We ran r2SCAN ΔSCF on Sn on Ga's site next to interstitial F in InGaZnO4 (P2/m) (Ga and Zn ordered in rows, charge 0, atom: O with 1 Ga at 1.91 Å, 2 Zn at 2.04 to 2.05 Å and 1 Sn at 2.14 Å, 2.1 Å from the defect) (remark: such values missed their lab check) and found that its O 1s binding energy shift with respect to the corresponding site in the pristine bulk is 0.41 eV, its O 1s core-level binding energy shift relative to the average over O sites in the perfect crystal is 0.48 eV, its initial-state term of ΔE<sub>B</sub>(O 1s) (defective minus perfect crystal, same site) is 0.47 eV and its ΔE<sub>B</sub>(O 1s) due to final-state effects (vs. the same site in the pristine host) is -0.06 eV.